With Stillinger-Weber (force field), we obtain for CdHg3Zn2Se6 (space group P1) a shear sound speed (polycrystalline) of 1.819 km s⁻¹ and a θD from elastic constants of 204.3 K.

Calculations on half-Heusler LiCdP (space group F-43m) with DFT (PBEsol) yield a bulk elastic modulus of 60 GPa.

Calculations on tetragonal ZrTaSn (space group P4/nmm) with DFT (PBEsol) yield a lowest q = 0 optical phonon frequency ν_opt (minus sign if imaginary) of 79.83 cm⁻¹.

With PET-OMat-S (machine-learned potential), we obtain for trigonal SrMgAg₂Si₂ (space group P-3m1) a lowest q = 0 optical phonon frequency ν_opt (minus sign if imaginary) of 65.27 cm⁻¹.